Simulation summary

r2SCAN meta-GGA predicts that an O vacancy plus F close to the interface between Al2SiO5 and the (0001) face of GaN (a-Al2SiO5/GaN(0001) Ga-face, interface 1, 0.8 Å into the a-Al2SiO5) (remark: one site in one model; not checked against measurements) has an Eb (>0 bound) vs. interstitial F at 2.7 Å in a-Al2SiO5, EF = E_CBM(GaN) of 1.20 eV.